Calculated properties

Task: estimate the DFT (PBEsol) result for antiperovskite MgCNi3 (-1% biaxial strain in the (001) plane).
Answer: ρ 6.661 g/cm^3, mean distance to the closest neighbouring atom 2.028 Å, distance from carbon to the closest atom in its first coordination shell 1.867 Å, d_max from C to its first coordination shell 1.899 Å and out-of-plane strain ε_⊥ for the (001) orientation 0.664 %

Q: What does DFT (PBEsol) give for tetragonal ordered PbSe0.5S0.5 (#123)?
A: The ρ is 8.030 g/cm^3, the mean distance to the closest neighbouring atom is 3.006 Å, the average distance from Se to its 6 nearest neighbors is 3.006 Å and the average distance from S to its 6 nearest neighbors is 3.006 Å.

Q: What does DFT (PBEsol) give for tetragonal LaLuV2O8 (#119)?
A: The ρ is 5.454 g/cm^3, the mean distance to the closest neighbouring atom is 1.819 Å, the cell parameter a is 7.226 Å, the c-axis length is 6.342 Å, the average distance from Lu to its 8 nearest neighbors is 2.359 Å and the average distance from La to its 8 nearest neighbors is 2.449 Å.

Experimentally, NaCl (Fm-3m) has a density of 2.164 g/cm³ (from X-ray lattice constant) and a = 5.628 Å (rock salt, native rock salt, trace KCl).
Task: estimate the r2SCAN meta-GGA result for rock-salt sodium chloride (#225).
Answer: ρ 2.218 g/cm^3, mean distance to the closest neighbouring atom 2.797 Å, cell parameter a 5.594 Å and ⟨d_NN⟩ (Na site, 6-fold coordination) 2.797 Å

Task: estimate the DFT (PBEsol) result for MoTi2N3 (I4/mmm).
Answer: ρ 6.822 g/cm^3, mean distance to the closest neighbouring atom 2.097 Å, cell parameter a 2.995 Å, c-axis length 12.69 Å and ⟨d_NN⟩ (Mo site, 6-fold coordination) 2.130 Å

Q: What does DFT (PBEsol) give for cubic ordered CaSe0.25S0.75 (#221)?
A: The ρ is 3.006 g/cm^3, the mean distance to the closest neighbouring atom is 2.851 Å, the cell parameter a is 5.701 Å, the average distance from S to its 6 nearest neighbors is 2.851 Å and the average distance from Se to its 6 nearest neighbors is 2.851 Å.

Task: estimate the r2SCAN meta-GGA result for cubic ordered Sn0.5Ge0.5 (#216) (-0.8% biaxial strain in the (001) plane).
Answer: ρ 5.577 g/cm^3, mean distance to the closest neighbouring atom 2.645 Å, distance from tin to the closest atom in its first coordination shell 2.645 Å, d_max from Sn to its first coordination shell 2.645 Å and out-of-plane strain ε_⊥ for the (001) orientation 0.669 %

When MgAg (Pm-3m) is measured, the density is 6.042 g/cm³ (single crystal, 298 K) and a = 3.32 Å (B2).
Task: estimate the DFT (PBEsol) result for B2 MgAg (#221).
Answer: ρ 6.223 g/cm^3, mean distance to the closest neighbouring atom 2.840 Å, cell parameter a 3.279 Å and ⟨d_NN⟩ (Mg site, 8-fold coordination) 2.840 Å

Q: What does r2SCAN meta-GGA give for AgNi2Sn (Fm-3m)?
A: The ρ is 9.938 g/cm^3, the mean distance to the closest neighbouring atom is 2.653 Å, the cell parameter a is 6.126 Å and the ⟨d_NN⟩ (Ag site, 8-fold coordination) is 2.653 Å.

Q: What does DFT (PBEsol) give for tetragonal ordered Al0.5Ga0.5Sb (#115)?
A: The ρ is 4.878 g/cm^3, the mean distance to the closest neighbouring atom is 2.656 Å, the average distance from Ga to its 4 nearest neighbors is 2.653 Å and the average distance from Al to its 4 nearest neighbors is 2.665 Å.

Q: What does DFT (PBEsol) give for cubic YRh3Al (#221)?
A: The ρ is 7.991 g/cm^3, the mean distance to the closest neighbouring atom is 2.410 Å, the cell parameter a is 4.452 Å and the ⟨d_NN⟩ (Al site, 6-fold coordination) is 2.226 Å.

Experimentally, unstrained BaTe (Fm-3m) has a density of 5.13 g/cm³ (298 K).
Task: estimate the DFT (PBEsol) result for rock-salt barium telluride (#225) (-1.5% uniaxial strain along [110]).
Answer: ρ 5.274 g/cm^3, mean distance to the closest neighbouring atom 3.464 Å, distance from barium to the closest atom in its first coordination shell 3.464 Å, d_max from Ba to its first coordination shell 3.477 Å and average transverse strain 0.478 %

Q: What does DFT (PBEsol) give for cubic NbV3Fe4Sb4 (#215)?
A: The ρ is 8.269 g/cm^3, the mean distance to the closest neighbouring atom is 2.490 Å, the cell parameter a is 5.769 Å, the average distance from Nb to its 4 nearest neighbors is 2.524 Å and the average distance from V to its 4 nearest neighbors is 2.490 Å.

Experiment gives unstrained SrTe (rock-salt, Fm-3m) a density of 4.83 g/cm³.
Task: estimate the DFT (PBEsol) result for rock-salt strontium telluride (#225) (+0.8% biaxial strain in the (001) plane).
Answer: ρ 4.871 g/cm^3, mean distance to the closest neighbouring atom 3.301 Å, distance from tellurium to the closest atom in its first coordination shell 3.301 Å, d_max from Te to its first coordination shell 3.334 Å and out-of-plane strain ε_⊥ for the (001) orientation -0.193 %

Task: estimate the DFT (PBEsol) result for rhombohedral ordered In0.5Al0.5N (#160).
Answer: ρ 5.457 g/cm^3, mean distance to the closest neighbouring atom 1.973 Å, cell parameter a 3.302 Å, c-axis length 32.83 Å and ⟨d_NN⟩ (In site, 4-fold coordination) 2.111 Å

Q: What does DFT (PBEsol) give for cubic LaY3S4 (#221)?
A: The ρ is 5.165 g/cm^3, the mean distance to the closest neighbouring atom is 2.779 Å, the cell parameter a is 5.557 Å, the average distance from La to its 6 nearest neighbors is 2.779 Å and the average distance from Y to its 6 nearest neighbors is 2.779 Å.